Relaxed structures from a DFT study of interstitial H near the interface of amorphous Al2O3 on β-Ga2O3(-201)

They can include metastable forms and reference structures, such as a clean host or a free molecule. Learned potentials proposed many of the starting structures, and made any amorphous part.

A periodic cell (Al48Ga60HO162, net moment 1 μB), relaxed in r2SCAN:
271
Lattice="10.5862 0 0 0.3246 10.5813 0 0 0 25.3893" pbc="T T T"
Al 0.467 9.92 0.032
Ga 5.975 8.671 0.126
Ga 3.687 6.644 0.222
Ga 9.884 2.241 0.348
Ga 7.835 0.135 0.421
Ga 1.698 4.221 0.447
O 3.389 4.842 0.807
O 5.456 6.931 0.776
O 7.614 9.063 1.025
O 0.991 2.654 1.075
O 6.211 4.008 1.148
O 0.409 5.504 1.061
O 4.769 9.944 1.091
O 9.596 0.459 1.173
O 6.658 1.426 1.248
O 3.888 1.9 1.229
O 8.396 6.124 1.151
O 2.613 7.686 1.27
O 10.496 8.484 1.299
O 1.854 10.419 1.306
O 8.813 3.378 1.39
Ga 6.465 5.872 2.016
Ga 4.349 3.751 2.082
Ga 2.085 1.591 2.228
Ga 1.047 7.178 2.241
Ga 8.698 8.014 2.182
Ga 3.218 9.265 2.162
Ga 5.072 0.783 2.417
Ga 7.276 2.889 2.476
Ga 9.387 4.938 2.473
Ga 10.849 10.104 2.63
O 2.768 3.203 3.149
O 4.946 5.299 3.118
O 7.128 7.35 3.146
O 9.903 6.708 3.248
O 3.323 0.374 3.29
O 5.512 2.516 3.324
O 7.672 4.629 3.346
O 2.081 6.022 3.417
O 4.294 8.179 3.406
O 1.498 8.822 3.4
O 9.265 9.438 3.447
O 0.636 1.069 3.482
O 6.463 10.246 3.498
O 8.334 1.757 3.588
O 10.529 3.919 3.558
Ga 3.793 6.486 3.953
Ga 5.994 8.524 4.01
Ga 10.016 2.257 4.148
Ga 1.667 4.35 4.067
Ga 7.8 0.093 4.153
Ga 3.199 0.52 5.149
Ga 9.757 6.882 5.122
Ga 5.382 2.648 5.185
Ga 7.562 4.77 5.196
Ga 1.387 8.951 5.242
O 4.899 0.96 5.716
O 7.078 3.084 5.749
O 9.267 5.207 5.725
O 0.851 7.277 5.741
O 3.069 9.435 5.754
O 4.223 3.843 5.926
O 1.492 4.486 5.932
O 6.411 5.965 5.933
O 3.666 6.607 5.861
O 8.611 8.06 5.937
O 5.865 8.714 5.893
O 7.693 0.263 5.993
O 2.066 1.714 5.959
O 9.874 2.39 5.996
O 10.799 10.166 5.975
Ga 4.852 5.385 6.925
Ga 7.056 7.495 6.942
Ga 4.104 8.352 6.935
Ga 0.511 1.132 6.976
Ga 8.111 2.028 7.007
Ga 2.685 3.252 6.962
Ga 10.294 4.143 6.98
Ga 1.903 6.232 6.951
Ga 9.239 9.588 6.975
Ga 6.26 10.485 6.969
O 9.326 0.777 8.003
O 6.558 1.442 8.016
O 0.924 2.897 7.992
O 8.739 3.569 8.024
O 3.108 5.021 7.98
O 0.357 5.654 8.016
O 5.284 7.125 7.967
O 2.536 7.775 7.965
O 7.467 9.234 7.984
O 4.725 9.887 7.988
O 1.534 0.078 8.241
O 3.719 2.198 8.215
O 5.882 4.329 8.207
O 8.083 6.441 8.212
O 10.27 8.534 8.227
Ga 3.246 0.506 8.756
Ga 5.406 2.648 8.778
Ga 7.571 4.773 8.767
Ga 9.783 6.853 8.781
Ga 1.389 8.96 8.768
Ga 9.21 0.901 9.847
Ga 0.805 3.042 9.838
Ga 2.978 5.161 9.839
Ga 5.168 7.266 9.823
Ga 7.35 9.373 9.836
O 2.491 3.484 10.428
O 4.663 5.605 10.441
O 6.853 7.702 10.43
O 9.034 9.816 10.44
O 0.289 1.387 10.468
O 3.123 0.648 10.63
O 4.007 8.447 10.622
O 1.255 9.098 10.641
O 6.193 10.578 10.619
O 8.064 2.098 10.667
O 5.301 2.783 10.655
O 10.234 4.223 10.659
O 7.467 4.905 10.652
O 1.83 6.342 10.675
O 9.667 6.995 10.66
Ga 1.369 0.273 11.614
Ga 6.479 1.527 11.638
Ga 8.655 3.673 11.579
Ga 4.647 9.985 11.615
Ga 3.541 2.416 11.652
Ga 5.69 4.545 11.681
Ga 0.267 5.773 11.674
Ga 7.886 6.652 11.683
Ga 2.462 7.877 11.657
Ga 10.089 8.738 11.66
O 10.717 10.299 12.645
O 4.732 1.18 12.716
O 1.991 1.804 12.658
O 6.922 3.31 12.728
O 4.141 3.956 12.691
O 6.335 6.065 12.712
O 8.537 8.173 12.688
O 2.877 9.615 12.674
O 9.121 5.439 12.757
O 0.686 7.548 12.796
O 5.68 8.927 12.848
O 7.512 0.468 12.87
O 1.29 4.695 12.884
O 9.642 2.676 12.997
O 3.46 6.859 12.963
Ga 9.22 0.882 13.358
Ga 0.867 3.006 13.407
Ga 7.368 9.356 13.416
Ga 2.975 5.162 13.456
Ga 5.167 7.275 13.455
H 9.036 3.353 14.05
Al 2.793 9.733 14.437
Al 4.652 1.21 14.508
Al 6.763 3.401 14.495
Al 9.139 5.614 14.542
Al 0.578 7.663 14.601
O 8.581 3.854 14.886
O 6.273 1.778 15.004
O 4.443 10.162 14.951
O 10.762 5.996 15.124
O 1.3 0.246 15.167
O 9.107 0.993 15.204
O 0.738 2.904 15.246
O 5.65 4.57 15.232
O 2.172 8.241 15.173
O 2.866 5.051 15.274
O 7.997 6.692 15.323
O 5.321 7.395 15.312
O 7.271 9.503 15.267
O 3.527 2.318 15.363
O 9.989 8.764 15.411
Al 1.886 1.71 16.022
Al 6.417 6.122 15.959
Al 7.301 0.696 16.121
Al 4.046 3.909 16.116
Al 5.558 9.068 16.159
Al 10.524 10.35 16.178
Al 9.706 2.673 16.308
Al 8.459 8.316 16.442
Al 1.358 5.161 16.452
O 7.984 2.345 16.994
Al 2.352 8.303 16.978
O 5.646 0.136 17.059
O 0.115 1.357 17.165
O 10.46 4.17 17.195
O 1.507 6.776 17.347
O 6.741 8.062 17.337
O 3.956 9.049 17.265
O 8.709 10.23 17.253
O 2.639 4.16 17.439
O 6.974 5.239 17.376
O 1.046 9.449 17.463
O 2.613 1.031 17.56
O 5.097 3.529 17.669
O 9.314 7.2 17.706
Al 4.103 0.135 17.926
Al 6.985 3.411 18.091
Al 1.096 0.407 18.312
Al 8.234 5.936 18.374
Al 3.807 4.103 18.736
Al 0.338 7.42 18.7
Al 7.79 0.488 18.858
Al 10.22 4.096 18.944
O 8.468 4.244 19.002
O 6.642 1.893 19.135
Al 6.618 8.242 19.122
O 10.704 5.74 19.558
O 2.102 7.891 19.619
O 4.384 0.428 19.669
O 4.173 5.553 19.657
O 7.481 6.784 19.725
O 4.917 8.325 19.71
O 7.543 9.596 19.722
O 9.152 0.666 19.898
O 0.475 2.856 19.857
O 10.302 8.572 19.93
O 1.18 0.151 19.975
O 3.49 2.917 20.001
Al 3.604 7.162 20.125
Al 5.231 2.051 20.271
Al 1.946 3.051 20.831
Al 4.42 9.699 20.804
Al 10.534 1.254 20.92
O 5.825 3.704 20.947
Al 1.233 9.08 20.873
Al 9.064 9.578 20.894
Al 5.036 5.28 21.337
Al 0.332 5.811 21.313
Al 7.991 6.476 21.404
O 1.671 4.647 21.667
O 9.248 5.22 21.831
O 4.093 6.841 21.802
O 2.924 9.404 21.772
O 8.651 8.011 21.935
O 10.607 10.218 21.929
O 5.416 1.456 21.963
O 1.575 1.806 21.962
O 0.913 7.319 21.999
O 6.41 6.22 22.076
O 5.561 9.296 22.077
O 9.501 2.191 22.231
O 8.152 10.536 22.312
Al 6.169 0.05 22.748
O 4.293 4.378 22.748
Al 5.617 3.113 22.76
Al 5.488 7.626 22.834
Al 8.898 3.716 22.897
Al 9.262 0.632 23.228
Al 2.658 4.742 23.174
O 7.199 3.686 23.481
Al 3.109 9.395 23.567
Al 1.744 1.703 23.689
Al 0.988 7.355 23.739
Al 8.632 8.265 23.691
O 6.922 7.942 23.992
O 3.064 0.517 24.098
O 2.069 3.39 24.15
O 2.204 6.12 24.203
O 9.875 7.017 24.234
O 4.275 8.146 24.182
O 1.529 8.939 24.258
O 0.241 1.009 24.356
O 5.281 2.397 24.399
O 9.765 4.13 24.397
O 9.418 9.708 24.4
O 6.206 10.48 24.496
O 8.267 1.652 24.664
Al 4.499 0.953 25.148
Al 6.827 2.865 25.149
Al 9.591 5.634 25.295

A periodic cell (Al48Ga60HO162, charge -1), relaxed in r2SCAN:
271
Lattice="10.5862 0 0 0.3246 10.5813 0 0 0 25.3893" pbc="T T T"
Al 0.468 9.92 0.032
Ga 5.975 8.674 0.124
Ga 3.689 6.643 0.223
Ga 9.885 2.239 0.348
Ga 7.835 0.139 0.419
Ga 1.7 4.219 0.455
O 3.394 4.84 0.795
O 5.46 6.931 0.764
O 7.619 9.064 1.012
O 0.993 2.649 1.066
O 6.212 4.011 1.141
O 0.414 5.505 1.05
O 8.399 6.125 1.14
O 4.772 9.948 1.081
O 9.596 0.461 1.166
O 6.66 1.432 1.237
O 3.89 1.901 1.224
O 2.612 7.691 1.258
O 10.499 8.489 1.289
O 1.854 10.421 1.298
O 8.808 3.382 1.373
Ga 6.467 5.874 2.011
Ga 4.352 3.753 2.08
Ga 2.086 1.591 2.228
Ga 1.049 7.181 2.239
Ga 8.7 8.016 2.179
Ga 3.219 9.266 2.161
Ga 5.072 0.786 2.418
Ga 7.278 2.892 2.475
Ga 9.387 4.942 2.47
Ga 10.851 10.107 2.63
O 2.765 3.208 3.135
O 4.947 5.303 3.107
O 7.129 7.353 3.133
O 9.905 6.711 3.239
O 3.324 0.375 3.284
O 5.513 2.517 3.318
O 7.673 4.631 3.338
O 2.085 6.022 3.406
O 4.297 8.179 3.394
O 1.502 8.824 3.393
O 9.265 9.442 3.437
O 0.637 1.072 3.476
O 10.532 3.918 3.545
O 6.468 10.245 3.486
O 8.338 1.756 3.577
Ga 3.796 6.486 3.955
Ga 5.996 8.524 4.01
Ga 1.67 4.353 4.068
Ga 7.801 0.095 4.155
Ga 10.018 2.26 4.152
Ga 3.201 0.523 5.149
Ga 9.756 6.885 5.12
Ga 5.383 2.652 5.184
Ga 7.564 4.773 5.194
Ga 1.388 8.952 5.241
O 4.904 0.96 5.711
O 7.081 3.085 5.745
O 9.27 5.208 5.72
O 0.853 7.277 5.737
O 3.072 9.435 5.75
O 4.219 3.847 5.917
O 1.49 4.488 5.932
O 6.41 5.97 5.926
O 3.666 6.611 5.859
O 8.611 8.067 5.929
O 5.865 8.718 5.891
O 7.695 0.268 5.993
O 2.066 1.717 5.957
O 9.874 2.393 5.997
O 10.8 10.169 5.971
Ga 4.851 5.388 6.92
Ga 7.056 7.499 6.938
Ga 4.106 8.353 6.937
Ga 0.512 1.134 6.977
Ga 8.112 2.031 7.011
Ga 2.686 3.254 6.963
Ga 10.294 4.146 6.984
Ga 1.902 6.234 6.954
Ga 9.241 9.59 6.975
Ga 6.262 10.488 6.971
O 9.33 0.779 8.006
O 6.561 1.444 8.021
O 0.925 2.896 7.996
O 8.739 3.573 8.029
O 3.109 5.02 7.979
O 0.358 5.654 8.021
O 5.287 7.125 7.966
O 2.539 7.775 7.965
O 7.47 9.237 7.984
O 4.727 9.888 7.988
O 1.532 0.083 8.249
O 3.721 2.201 8.218
O 5.876 4.332 8.203
O 8.083 6.449 8.21
O 10.27 8.537 8.232
Ga 3.249 0.507 8.756
Ga 5.409 2.651 8.783
Ga 7.564 4.783 8.758
Ga 9.784 6.854 8.787
Ga 1.392 8.96 8.768
Ga 9.215 0.903 9.85
Ga 0.807 3.042 9.842
Ga 2.978 5.162 9.84
Ga 5.173 7.264 9.824
Ga 7.355 9.376 9.837
O 2.493 3.483 10.44
O 6.855 7.707 10.444
O 0.288 1.392 10.497
O 4.661 5.607 10.455
O 9.038 9.818 10.453
O 5.877 0 10.63
O 3.13 0.649 10.636
O 7.451 4.923 10.649
O 4.011 8.447 10.628
O 1.258 9.095 10.646
O 8.078 2.099 10.691
O 5.311 2.788 10.666
O 10.236 4.215 10.685
O 1.829 6.338 10.687
O 9.663 6.989 10.672
Ga 1.382 0.264 11.61
Ga 6.486 1.53 11.649
Ga 8.627 3.705 11.559
Ga 4.654 9.983 11.616
Ga 3.555 2.415 11.651
Ga 5.688 4.548 11.698
Ga 0.267 5.772 11.69
Ga 7.886 6.656 11.7
Ga 2.468 7.874 11.657
Ga 10.093 8.726 11.659
O 4.743 1.182 12.726
O 2.011 1.789 12.669
O 6.95 3.313 12.745
O 4.144 3.953 12.705
O 6.338 6.066 12.731
O 8.543 8.172 12.703
O 2.883 9.614 12.681
O 10.737 10.281 12.656
O 9.117 5.415 12.777
O 0.683 7.539 12.804
O 7.513 0.461 12.884
O 1.301 4.698 12.899
O 5.675 8.928 12.861
O 9.666 2.656 13.028
O 3.461 6.869 12.977
Ga 9.222 0.818 13.379
Ga 0.94 3.007 13.433
Ga 7.364 9.347 13.422
Ga 2.989 5.17 13.464
Ga 5.169 7.276 13.468
H 9.214 3.146 13.824
Al 2.791 9.739 14.441
Al 4.661 1.217 14.516
Al 6.835 3.397 14.527
Al 9.137 5.546 14.579
Al 0.567 7.655 14.604
O 6.283 1.776 15.019
O 8.591 3.84 14.975
O 4.443 10.166 14.964
O 10.766 5.989 15.136
O 1.298 0.253 15.175
O 9.099 0.991 15.21
O 5.664 4.55 15.238
O 2.163 8.247 15.177
O 0.749 2.919 15.256
O 2.878 5.056 15.283
O 8.008 6.679 15.337
O 5.327 7.387 15.329
O 7.269 9.498 15.276
O 3.525 2.315 15.375
O 9.988 8.765 15.419
Al 1.875 1.714 16.039
Al 6.423 6.099 15.952
Al 7.297 0.687 16.13
Al 4.057 3.906 16.115
Al 5.56 9.063 16.168
Al 10.511 10.356 16.195
Al 9.668 2.716 16.281
Al 8.458 8.303 16.439
Al 1.36 5.163 16.454
O 7.978 2.308 17.041
Al 2.345 8.312 16.978
O 5.646 0.133 17.074
O 0.11 1.375 17.159
O 10.465 4.18 17.203
O 6.748 8.073 17.348
O 3.951 9.051 17.272
O 8.717 10.224 17.255
O 2.639 4.162 17.445
O 6.953 5.243 17.398
O 1.509 6.782 17.354
O 1.041 9.458 17.472
O 2.608 1.035 17.572
O 5.094 3.52 17.678
O 9.315 7.197 17.714
Al 4.097 0.137 17.93
Al 6.978 3.41 18.104
Al 1.082 0.422 18.315
Al 8.225 5.94 18.377
Al 3.805 4.106 18.737
Al 0.336 7.421 18.702
Al 7.796 0.512 18.848
Al 10.221 4.102 18.944
O 8.468 4.25 19.006
Al 6.625 8.258 19.125
O 6.636 1.9 19.159
O 10.71 5.744 19.564
O 2.104 7.898 19.624
O 4.377 0.435 19.673
O 4.173 5.557 19.657
O 7.484 6.796 19.73
O 4.921 8.333 19.709
O 7.549 9.614 19.72
O 9.16 0.677 19.89
O 0.476 2.863 19.861
O 10.303 8.579 19.93
O 1.181 0.158 19.977
O 3.488 2.925 20.008
Al 3.608 7.169 20.12
Al 5.223 2.057 20.278
Al 1.944 3.059 20.836
Al 4.419 9.704 20.804
Al 10.537 1.26 20.921
Al 1.234 9.086 20.873
Al 9.065 9.591 20.889
O 5.822 3.711 20.952
Al 5.036 5.288 21.339
Al 0.333 5.817 21.317
Al 7.992 6.487 21.407
O 1.672 4.653 21.672
O 9.247 5.228 21.829
O 4.096 6.85 21.797
O 2.925 9.412 21.772
O 8.651 8.022 21.935
O 10.607 10.225 21.926
O 5.409 1.464 21.967
O 1.575 1.812 21.963
O 0.912 7.327 21.998
O 6.411 6.225 22.077
O 5.568 9.302 22.069
O 9.502 2.198 22.226
O 8.153 10.552 22.303
Al 6.172 0.058 22.744
Al 5.617 3.12 22.764
O 4.294 4.388 22.75
Al 5.49 7.635 22.833
Al 8.898 3.721 22.894
Al 9.262 0.639 23.227
Al 2.658 4.746 23.18
O 7.201 3.691 23.479
Al 3.11 9.402 23.568
Al 1.746 1.707 23.692
Al 0.99 7.361 23.739
Al 8.634 8.268 23.693
O 6.923 7.947 23.987
O 3.068 0.523 24.095
O 2.071 3.393 24.15
O 2.207 6.13 24.195
O 9.877 7.02 24.229
O 4.279 8.157 24.174
O 0.242 1.011 24.35
O 1.529 8.946 24.252
O 5.285 2.402 24.399
O 9.77 4.136 24.385
O 9.42 9.712 24.392
O 6.209 10.485 24.488
O 8.27 1.652 24.654
Al 4.505 0.955 25.149
Al 6.832 2.867 25.153
Al 9.596 5.634 25.291

A periodic cell (Al48Ga60HO162, charge +1), relaxed in r2SCAN:
271
Lattice="10.5862 0 0 0.3246 10.5813 0 0 0 25.3893" pbc="T T T"
Al 0.463 9.93 0.029
Ga 5.97 8.677 0.126
Ga 3.679 6.654 0.216
Ga 9.88 2.252 0.348
Ga 7.83 0.14 0.422
Ga 1.69 4.233 0.441
O 3.378 4.853 0.823
O 5.447 6.939 0.789
O 7.604 9.073 1.04
O 0.984 2.67 1.089
O 0.398 5.512 1.076
O 4.764 9.948 1.103
O 9.591 0.466 1.182
O 3.881 1.908 1.236
O 6.206 4.015 1.157
O 8.388 6.132 1.164
O 6.652 1.429 1.264
O 2.611 7.688 1.284
O 10.488 8.489 1.312
O 1.849 10.426 1.314
O 8.816 3.382 1.412
Ga 6.459 5.88 2.018
Ga 4.342 3.757 2.081
Ga 2.079 1.597 2.227
Ga 1.04 7.181 2.24
Ga 8.692 8.02 2.185
Ga 3.215 9.272 2.161
Ga 5.071 0.788 2.412
Ga 7.272 2.894 2.476
Ga 9.384 4.943 2.476
Ga 10.843 10.108 2.628
O 4.942 5.304 3.13
O 2.768 3.204 3.166
O 7.124 7.355 3.161
O 3.319 0.383 3.295
O 5.506 2.522 3.329
O 9.896 6.712 3.26
O 7.667 4.635 3.356
O 2.071 6.031 3.431
O 4.287 8.189 3.421
O 1.492 8.829 3.407
O 0.631 1.072 3.492
O 9.262 9.442 3.462
O 6.454 10.256 3.515
O 8.323 1.766 3.604
O 10.52 3.929 3.576
Ga 3.786 6.494 3.945
Ga 5.989 8.533 4.009
Ga 10.011 2.261 4.143
Ga 1.662 4.354 4.061
Ga 7.795 0.099 4.151
Ga 3.193 0.529 5.146
Ga 9.755 6.886 5.125
Ga 5.377 2.654 5.181
Ga 7.558 4.774 5.199
Ga 1.385 8.959 5.241
O 4.89 0.97 5.725
O 9.259 5.216 5.735
O 7.068 3.092 5.759
O 0.844 7.29 5.752
O 3.065 9.445 5.76
O 4.225 3.847 5.937
O 1.491 4.494 5.93
O 6.41 5.973 5.936
O 3.666 6.614 5.86
O 5.865 8.719 5.899
O 7.687 0.265 5.997
O 2.059 1.722 5.957
O 9.867 2.393 5.996
O 8.612 8.059 5.952
O 10.797 10.169 5.985
Ga 4.851 5.396 6.922
Ga 1.904 6.237 6.944
Ga 7.055 7.494 6.948
Ga 4.104 8.359 6.931
Ga 0.506 1.141 6.974
Ga 8.107 2.032 7.003
Ga 2.674 3.262 6.955
Ga 10.288 4.147 6.976
Ga 9.236 9.593 6.976
Ga 6.257 10.488 6.963
O 9.316 0.779 8.004
O 6.548 1.45 8.014
O 0.915 2.906 7.987
O 8.734 3.57 8.023
O 3.108 5.031 7.977
O 0.356 5.659 8.007
O 5.282 7.136 7.968
O 2.536 7.781 7.959
O 7.466 9.237 7.99
O 4.726 9.895 7.989
O 1.538 0.077 8.223
O 3.705 2.203 8.199
O 5.889 4.348 8.2
O 8.082 6.437 8.22
O 10.26 8.543 8.241
Ga 3.241 0.512 8.744
Ga 5.389 2.672 8.731
Ga 7.579 4.769 8.788
Ga 9.783 6.852 8.773
Ga 1.388 8.965 8.754
Ga 9.213 0.911 9.847
Ga 0.785 3.058 9.836
Ga 2.977 5.17 9.837
Ga 5.172 7.267 9.826
Ga 7.362 9.359 9.839
O 0.31 1.373 10.415
O 2.481 3.49 10.4
O 4.664 5.608 10.432
O 6.86 7.693 10.428
O 9.019 9.841 10.473
O 3.136 0.652 10.614
O 5.276 2.804 10.608
O 10.211 4.244 10.629
O 9.667 6.998 10.649
O 4.016 8.454 10.618
O 1.263 9.102 10.621
O 6.215 10.568 10.632
O 8.053 2.096 10.655
O 7.466 4.891 10.664
O 1.826 6.355 10.652
Ga 6.441 1.58 11.527
Ga 1.376 0.288 11.599
Ga 3.52 2.433 11.636
Ga 2.462 7.88 11.649
Ga 10.11 8.725 11.634
Ga 4.647 9.989 11.622
Ga 8.671 3.667 11.656
Ga 5.692 4.555 11.691
Ga 0.264 5.773 11.669
Ga 7.894 6.627 11.684
O 1.996 1.815 12.638
O 10.721 10.277 12.615
O 4.751 1.188 12.689
O 6.926 3.291 12.722
O 4.133 3.963 12.658
O 6.33 6.074 12.708
O 8.548 8.178 12.654
O 2.88 9.624 12.657
O 9.724 2.59 12.837
O 1.302 4.698 12.844
O 9.116 5.428 12.757
O 0.687 7.549 12.778
O 5.69 8.916 12.841
O 3.457 6.858 12.944
O 7.478 0.507 12.977
Ga 9.334 0.907 13.383
Ga 0.84 3.024 13.385
Ga 2.97 5.161 13.451
Ga 5.151 7.27 13.464
Ga 7.372 9.251 13.462
H 7.018 1.009 13.748
Al 2.773 9.747 14.428
Al 4.622 1.22 14.492
Al 6.894 3.424 14.522
Al 9.139 5.525 14.58
Al 0.557 7.662 14.598
O 6.338 1.711 14.878
O 4.434 10.164 14.919
O 8.551 3.902 15.044
O 1.28 0.274 15.129
O 0.185 5.993 15.106
O 9.077 0.984 15.189
O 0.735 2.937 15.213
O 5.667 4.531 15.213
O 2.155 8.257 15.162
O 2.88 5.064 15.26
O 8.005 6.703 15.304
O 5.332 7.385 15.31
O 7.262 9.508 15.27
O 3.53 2.326 15.353
O 9.973 8.774 15.405
Al 6.433 6.087 15.929
Al 1.842 1.735 16.014
Al 4.051 3.917 16.107
Al 7.287 0.692 16.181
Al 9.634 2.77 16.207
Al 5.543 9.066 16.171
Al 10.495 10.37 16.192
Al 1.354 5.176 16.444
Al 8.458 8.294 16.449
O 5.619 0.175 17.024
O 7.923 2.312 16.988
Al 2.33 8.332 16.975
O 0.091 1.402 17.123
O 10.472 4.193 17.181
O 1.494 6.799 17.338
O 6.739 8.105 17.344
O 3.945 9.073 17.251
O 8.706 10.232 17.267
O 2.645 4.183 17.425
O 6.931 5.262 17.395
O 1.037 9.493 17.448
O 2.591 1.06 17.546
O 5.089 3.517 17.661
O 9.305 7.192 17.708
Al 4.079 0.165 17.916
Al 6.965 3.41 18.089
Al 1.063 0.46 18.302
Al 8.218 5.931 18.375
Al 3.804 4.111 18.728
Al 0.329 7.408 18.707
Al 7.788 0.504 18.881
Al 10.22 4.091 18.92
O 8.464 4.234 18.974
Al 6.617 8.251 19.129
O 6.633 1.897 19.151
O 10.696 5.734 19.558
O 2.097 7.897 19.613
O 4.374 0.435 19.66
O 4.169 5.556 19.659
O 7.482 6.789 19.728
O 4.913 8.33 19.709
O 7.538 9.607 19.735
O 0.473 2.855 19.848
O 9.153 0.674 19.909
O 10.297 8.575 19.927
O 1.172 0.163 19.962
O 3.486 2.924 19.995
Al 3.599 7.167 20.122
Al 5.219 2.058 20.277
Al 1.942 3.055 20.824
Al 4.413 9.706 20.797
Al 10.536 1.26 20.924
Al 1.232 9.093 20.857
Al 9.063 9.579 20.898
O 5.817 3.709 20.955
Al 5.029 5.287 21.338
Al 0.325 5.806 21.312
Al 7.986 6.481 21.407
O 1.665 4.646 21.669
O 9.241 5.222 21.838
O 4.084 6.848 21.803
O 2.915 9.412 21.767
O 8.648 8.015 21.938
O 10.606 10.222 21.933
O 5.404 1.461 21.969
O 1.571 1.812 21.96
O 0.908 7.312 21.999
O 6.404 6.227 22.079
O 5.545 9.303 22.083
O 9.499 2.197 22.241
O 8.146 10.538 22.323
Al 6.161 0.054 22.75
Al 5.61 3.121 22.761
O 4.288 4.388 22.755
Al 5.48 7.63 22.832
Al 8.893 3.722 22.902
Al 9.259 0.637 23.227
Al 2.651 4.747 23.172
O 7.193 3.692 23.488
Al 3.101 9.399 23.561
Al 1.738 1.709 23.686
Al 0.979 7.359 23.735
Al 8.625 8.275 23.69
O 6.915 7.95 23.997
O 3.055 0.52 24.102
O 2.062 3.396 24.154
O 2.193 6.12 24.216
O 9.867 7.027 24.243
O 4.265 8.146 24.19
O 1.524 8.941 24.264
O 0.237 1.017 24.364
O 5.272 2.407 24.405
O 9.755 4.133 24.413
O 9.411 9.717 24.411
O 6.199 10.487 24.504
O 8.259 1.663 24.679
Al 4.489 0.962 25.145
Al 6.819 2.873 25.146
Al 9.583 5.646 25.301
